Computed values

HISS gives Ti substituting for V in VAl4O7 (Cmcm) (1 in 4) a calculated largest Eg near the Fermi energy of 2.376 eV, a calculated energy gap between occupied and unoccupied states of 2.376 eV, a cell spin magnetic moment of 11 Bohr magnetons and a largest local magnetic moment (spin contribution) of 2.460 Bohr magnetons.

r2SCAN gives Ag(Pb) in HfPbO3 (R3c) (1 in 6) a cell spin magnetic moment of 1 Bohr magnetons and a largest local magnetic moment (spin contribution) of 0.185 Bohr magnetons.